Task: estimate the HSE06 on r2SCAN geometries result for an O atom (bonded to 2 In and 2 Zn; 3.09 Å from the defect) at an O vacancy holding one H (charge -1; as H on metal; the missing O was bonded to 2 In and 1 Ga; nearest metals Ga at 1.5 Å, In at 1.8 Å, In at 2.3 Å, Zn at 3.1 Å and Zn at 3.2 Å) in amorphous InGaZnO4 (cooled at 3 K/ps) (remark: such values missed their lab check; a learned potential made the glass; it may ionize in a larger cell; metals trap two of the electrons, and in HSE06 such forms are almost never as stable as charge +1).
Answer: ¹⁷O quadrupole coupling constant (C_Q) 2.61 MHz